Task: estimate the HISS result for Ca on In's site in bixbyite In2O3 [Ia-3] (on the In site with 6 O neighbours at a mean 2.18 Å, net spin 1 μB at charge 0 and 0 μB at charge -1) (remark: the same atoms are lower as another defect; such barriers missed their lab check, and real ones can be far lower).
Answer: classical barrier to electron trapping by the defect in charge state 0, from configuration-coordinate curves 0.16 eV

Q: What does HSE06 on r²SCAN+rVV10 geometries give for 2H-WS2 (space group P63/mmc) with V replacing 3.12% of the W atoms (5.7×10²⁰ cm⁻³) (bulk layered host at its undoped r2SCAN+rVV10 lattice constants, regularly spaced neutral dopants, without spin-orbit effects) (remark: not checked against measurements)?
A: The ratio of free-hole concentration to dopant concentration is 1 and the calculated undoped host band gap is 1.576 eV.

Task: estimate the r2SCAN result for Co interface diffusion at the Ru(0001) ∥ TiN(111) CSL interface (Ti termination) (16:13 supercell match, relative rotation 13.9°, with the strain (0.3% and 0.3%) applied to TiN) (remark: this method missed its lab check; an idealized interface).
Answer: energy of Co in the substitutional position above its ground-state configuration there 0.00 eV, ΔE(Co_Ru–V_Ru) vs. the lowest-energy Co configuration there 1.67 eV and interstitial or interstitialcy Co defect energy, with the most stable Co state there as zero 2.85 eV

Task: estimate the HSE06 result for substitutional Cl on the O site next to substitutional F on the O site in α-Al2O3 [R-3c, rhombohedral] (charge state -1, total spin 1/2, approximate point group C1) (remark: this charge is never the stable one).
Answer: sum of Al atomic spin populations 0.69 electrons, sum of Cl atomic spin populations 0.02 electrons, sum of F atomic spin populations 0.05 electrons and sum of O atomic spin populations 0.24 electrons